TASK on r²SCAN geometries gives 3C-SiC (F-43m) with As on 6.25% of the C sites (3.0×10²¹ cm⁻³) (periodic array of neutral dopants, at the undoped r2SCAN lattice, no spin-orbit coupling) (remark: not checked against measurements) an electron–dopant coupling strength (RMS matrix element × cell volume, Δk = 1.44 Å⁻¹, 0.00 eV from the CB edge) of 110 eV Å³.
LDA on r²SCAN+rVV10 geometries gives a slab model of the orthorhombic Pca21 ZrO2 (011) surface (free-standing, 4 cation layers) (c as the polar axis, 1 O²⁻ taken from the negative surface and placed on the positive one per 1×2 cell of area 76 Å², polarity that of the as-cut slab) (remark: not checked against measurements; the film left that phase as it relaxed, and what it became depends on the search) a surface excess energy per unit area relative to the parent crystal, averaged over both sides of 1.530 J/m2, a total energy relative to the bulk m-phase (P21/c) of 943.5 meV per cation and a vacuum level step across the film (positive-polarization side minus negative-polarization side) of 0.66 eV.
r²SCAN+rVV10//rev-vdW-DF2 predicts that CsCl-type AlSc (remark: not checked against measurements; counts from a magnetic state of an element, which rev-vdW-DF2 finds nonmagnetic) has a harmonic formation free energy at 200 °C of -0.471 eV atom⁻¹, a harmonic formation free energy at 300 °C of -0.467 eV atom⁻¹ and a harmonic formation free energy at 400 °C of -0.464 eV atom⁻¹.
PBE0-D3(BJ)/SMD//B3LYP-D4 gives the aqueous cleavage of the Sn-O bond of Sn(CH3)(OH)2-OSn(OH)2CH3 (a cluster model of a tin-oxo resist) by two HF (extra explicit H2O: 3, etchant: 1 M and pre-associated, path: alternative to the lowest found, first step: metal binds the incoming group) (remark: this method missed its lab check; rough, as a constrained structure stands in for a saddle; the metal has fewer neighbors than in many solids, so may react far more easily than its film; the metal may hold too few waters; ωB97M-V's barriers on metals are below measured ones; forms with a further bridge, which can be much lower, were left out) a Gibbs free energy barrier at 25 °C (largest rise from the reactants or any preceding minimum) of 32.8 kJ/mol.
ωB97M-V//r²SCAN+rVV10 with a CCSD(T) cluster correction gives the reaction GeH3* → GeH* + H2(g) (elimination from an adsorbed fragment; the group's H leaves with one of its own H atoms) at the two atoms of one dimer (Ge-GeH3 and Ge-H) on otherwise H-covered Si(001)-2×1 (2.36 nm² cell) (remark: not checked against measurements) a reaction energy including product desorption of 1.44 eV, a reaction energy, final state = products on the surface before desorption of 1.41 eV and a desorption energy of the gaseous product of 0.02 eV.
r²SCAN+rVV10 gives perovskite SrTiO3 with 1 Al for Ti and 1 interstitial H in 8 formula units (lowest arrangement found, stress-free, space group P1) (remark: not checked against measurements) a largest oxygen shift from the ideal position of 0.30 Å, a mean H–X distance (X = bonded atom) of 0.969 Å, a minimum H bond distance d_min of 0.969 Å and an effective co-ordination number of hydrogen of 1.
ωB97M-V/SMD//B3LYP-D4 with 12 explicit outer waters predicts that the aqueous equilibrium [Cu(H2O)4]⁺ + CH2N5⁻ ⇌ [Cu(CH2N5)(H2O)] + 3 H2O (ligand, in any protonation state: 5-aminotetrazolate) (remark: this method missed its lab check; the method's mean absolute error on like measurements is 1.8 log units) has a base-10 logarithm of the binding constant K at 25 °C of 5.7 and a standard Gibbs free energy change for the reaction at 25 °C of -32.5 kJ/mol.
PBEsol on HSE06 geometries predicts that a missing Al atom in corundum (aluminum oxide) (charge -1, spin 1, about C1 symmetry, nucleus: O with 3 Al at 1.77 to 1.84 Å, 3.12 Å from the atom with the most spin) (remark: the sign means little, as η is near 1) has an e²qQ/h for ¹⁷O of -0.92 MHz.
r²SCAN+rVV10//rev-vdW-DF2 gives the reaction H2O* + O* → 2 OH* on Mo(110) precovered with 10.7 O per nm² (1.12 nm² cell) (remark: the same calculation in rev-vdW-DF2 missed its lab check on clean surfaces' barriers; the layer rearranges into a lower form than its reference; the layer has a lower arrangement that the search missed) a ΔE‡ from the separately adsorbed reactants of 0.45 eV.
r2SCAN gives an isolated [0001] nanowire with a diameter of 0.64 nm, made of osmium (space group P63/mmc) (10-atom repeat unit, axial transport at 300 K) (remark: not checked against measurements; magnetic here, unlike the bulk, perhaps spuriously; functionals differ widely on its moments) a ballistic quantum conductance at ΔE_F = -0.2 eV of 6.16 G₀, a ballistic quantum conductance at ΔE_F = -0.1 eV of 6.09 G₀, a ballistic quantum conductance at ΔE_F = +0.1 eV of 5.17 G₀ and a ballistic quantum conductance at ΔE_F = +0.2 eV of 5.74 G₀.
HSE06 predicts that a Mn atom occupying a La lattice site in A-lanthana (total magnetization (μB): 2 for q = +2, 3 for q = +1) (remark: one charge is never the lowest (negative U)) has a charge-state transition level (2+/+) referenced to the VBM of 1.54 eV and a charge-state transition level (2+/+) under the CBM of 3.70 eV.
DD-r²SCAN predicts that a N atom occupying an O lattice site complexed with a missing O atom in alpha-quartz silica (minimum-energy configuration at every charge state) (remark: not checked against measurements) has an algebraically smallest eigenvalue of P_ij, the elastic dipole tensor, in the -1 charge state with E_F at the valence-band edge (positive if the crystal expands) of -5.6 eV, a median eigenvalue of P_ij for q = -1 and E_F = E_v (positive = lattice expansion) of 0.3 eV and a highest principal component of the elastic dipole tensor, P_max (charge state -1, Fermi level at the valence band maximum, positive for expansion of the host) of 3.9 eV.